According to HSE06 hybrid DFT, the neutral v$_{Cu}$ defect (site 1 of 2) in MgCu$_6$Al (space group P-6m2, hexagonal) (24-atom cell, from the pure elements) (remark: doubtful: it includes the strain energy of another functional's geometry) has a formation energy of 0.7 eV.

At the DFT (PBEsol) level, the neutral O$_{i}$ defect in α-cristobalite GeO$_2$ (space group P4$_1$2$_1$2, tetragonal) (24-atom cell, O-rich) shows a formation energy of 1.7 eV.

At the SevenNet-0 (machine-learned potential) level, the neutral Va$_{Si}$ defect (site 2 of 3) in V$_3$CoNi$_2$Si$_3$ (space group P3m1, trigonal) (36-atom cell, from the pure elements) shows a formation energy of 2.5 eV.

At the PET-OMat-S (machine-learned potential) level, the neutral Al$_{Co}$ defect in RuCoAl (space group F-43m, cubic) (24-atom cell, from the pure elements) shows a formation energy of -1.4 eV.

According to DFT (PBEsol), a neutral Pd vacancy in PdZnF4 (space group I-4) (24-atom cell, from the pure elements) (remark: doubtful) has a formation energy of 1.6 eV.

At the PET-MAD-S 1.6 (machine-learned potential) level, the neutral v$_{Al}$ defect (site 2 of 3) in Ti$_3$CuAl$_2$ (space group P2/m, monoclinic) (24-atom cell, from the pure elements) shows a formation energy of 2.7 eV.

At the r2SCAN meta-GGA level, the neutral v$_{Ge}$ defect (site 2 of 3) in Sr$_2$Pt$_3$AuGe$_4$ (space group P-4m2, tetragonal) (30-atom cell, from the pure elements) shows a formation energy of 1.2 eV.

According to r2SCAN meta-GGA, the neutral Mn$_{Sc}$ defect in ScMnFeB$_2$ (space group I-4m2, tetragonal) (25-atom cell, from the pure elements) has a formation energy of 1.6 eV.

At the DFT (PBEsol) level, the neutral v$_{Sn}$ defect (site 1 of 2) in Au$_4$CuInSn$_6$ (space group R3, rhombohedral) (24-atom cell, from the pure elements) shows a formation energy of 0.3 eV.

At the PBEsol+D3 level, the neutral Cu$_{i}$ defect in RbGaF$_3$ (space group P1, triclinic) (30-atom cell, from the pure elements) (remark: doubtful: it includes the strain energy of another functional's geometry) shows a formation energy of 2.6 eV.

At the HSE06 hybrid DFT level, the neutral Ti$_{Rh}$ defect in TiRhP (space group P31m, trigonal) (27-atom cell, from the pure elements) (remark: doubtful: it includes the strain energy of another functional's geometry) shows a formation energy of 0.5 eV.

According to HSE06 hybrid DFT, the neutral Va$_{V}$ defect in VNiP (space group P-62m, hexagonal) (27-atom cell, from the pure elements) (remark: doubtful: it includes the strain energy of another functional's geometry) has a formation energy of 1.3 eV.

At the rVV10 level, the neutral Y$_{Ga}$ defect in YGaI$_4$ (space group C2/m, monoclinic) (36-atom cell, from the pure elements) shows a formation energy of -0.9 eV.

At the PET-OMAD-S (machine-learned potential) level, a neutral Rh-on-Sb antisite in Zr6RhSb2 (space group P31m) (27-atom cell, from the pure elements) shows a formation energy of 1.6 eV.

According to SevenNet-0 (machine-learned potential), the neutral v$_{Cu}$ defect (site 4 of 5) in NiCu$_7$ (space group P2/m, monoclinic) (32-atom cell, Ni-rich) has a formation energy of 0.9 eV.

According to r2SCAN meta-GGA, the neutral v$_{Sb}$ defect in Cs$_2$SnSb$_2$ (space group C2/c, monoclinic) (30-atom cell, from the pure elements) has a formation energy of 1.2 eV.